{"compound": "Ta5Nb3", "space_group": "P4/mmm", "method": "PET-OMAD-S (machine-learned potential)", "C44 [GPa]": 20.46, "isotropic Poisson ratio (VRH)": 0.438, "polycrystalline P-wave velocity [km/s]": 3.711, "transverse sound velocity v_t of the polycrystalline aggregate [km/s]": 1.233, "Debye temperature (elastic) [K]": 160.6}
{"compound": "Ta2Ti2MoP5", "space_group": "P-6m2, no. 187", "method": "PET-OMat-S (machine-learned potential)", "C44 [GPa]": 143.1, "isotropic Poisson ratio (VRH)": 0.249, "polycrystalline P-wave velocity [km/s]": 6.259, "transverse sound velocity v_t of the polycrystalline aggregate [km/s]": 3.620, "Debye temperature (elastic) [K]": 480.4}